Computed values

## a-SiO₂ with a surface OH coverage of 4.1 per nm², bis(ethylcyclopentadienyl)ruthenium adsorbed on a full inhibitor layer of trimethoxy(phenyl)silane (bound by SiPh(OMe)3 + H* → SiC8H11O2* + CH4O; 2.1 per nm²), supercell area 1.45 nm², p_gas = 10 Pa
transition-state theory on rev-vdW-DF2//r2SCAN+rVV10 results
remark: not checked against measurements; one patch of a glass that a learned potential made; the slab has a lower form; with estimated vibrations
log10 of the equilibrium fractional coverage by the intact molecule at 250 °C, ignoring reactions: -9.2